{"formula": "SrY3In2", "sg": "Pmc2_1", "xc": "HSE06", "density of states within about 0.4 eV of the Fermi level [states/eV per atom]": 0.651}
{"formula": "SnGe6Si", "sg": "Cm", "xc": "r2SCAN", "density of states within about 0.4 eV of the Fermi level [states/eV per atom]": 0.045}